Formula  Space group  Method  Result
RbTmP$_{4}$O$_{12}$  P2$_{1}$/c  DFT-r2SCAN  mean Bader charge (Rb) 0.91 e; mean Bader charge (Tm) 2.38 e; mean Bader charge (P) 3.87 e; mean Bader charge (O) -1.57 e
Ag$_{3}$CoF$_{6}$  Immm  r2SCAN+U  mean Bader charge (Ag) 0.84 e; mean Bader charge (Co) 1.73 e; mean Bader charge (F) -0.71 e
Cr$_{3}$MnAl$_{2}$  P4mm  DFT-r2SCAN  unscreened plasma energy of free electrons 2.13 eV; least unscreened plasma energy over polarisations 1.35 eV; lowest plasmon 17.59 eV; sunlight absorbed by an opaque piece 48 %; daylight through a 10 nm film 19 %; width of hyperbolic range 0.00 eV
PdIn$_{6}$Ga$_{2}$O$_{8}$  Fm$\bar{3}$m  DFT-r2SCAN  mean Bader charge (Pd) -1.14 e; mean Bader charge (In) 1.32 e; mean Bader charge (Ga) 1.90 e; mean Bader charge (O) -1.32 e
Cs$_{2}$K$_{4}$Cu$_{2}$O$_{5}$  C2  r2SCAN+U  mean Bader charge (Cs) 0.78 e; mean Bader charge (K) 0.80 e; mean Bader charge (Cu) 0.87 e; mean Bader charge (O) -1.30 e
La$_{8}$GeTe$_{4}$S$_{3}$  R$\bar{3}$m  r2SCAN+rVV10  nearest neighbours (La–S) 2.96 Å; nearest neighbours (La–Ge) 2.99 Å; nearest neighbours (La–Te) 3.25 Å
Zn$_{4}$Si$_{2}$O$_{7}$(OH)$_{2}$  Cm  DFT-HSE06  calculated band gap 5.1 eV
LiBO2  I-42d  DFT-r2SCAN  electrons per atom (filled shells, B 2p) 1.1; band centre from the valence band top (filled shells, B 2p) -5.25 eV; electrons per atom (filled shells, O 2p) 5.0; band centre from the valence band top (filled shells, O 2p) -2.68 eV